Simulation summary

According to r2SCAN+rVV10, C$_{6}$H$_{10}$O$_{3}$N$_{2}$·H$_{2}$O (space group #1) has a distance to the next valence band of 0.11 eV.

At the r²SCAN level, the Hf-Zr-Cu-In compound HfZrCuIn (space group #99) shows a bulk modulus of 115 GPa.